Computed values

Compound & Case & Method & Remark & Stacking energy referenced to AbA BcA [meV per unit cell] \\
\hline
bilayer of PtSSe (Se-Pt-S from the bottom) on H-MoTe2 in AbA CaB stacking & bottom-up stacking notation, uppercase anions, strained into a commensurate 1×1 cell & HSE06-D3(BJ) on r²SCAN+rVV10 geometries & not checked against measurements; sensitive to the layer spacing, which this method didn't relax & 12.55 \\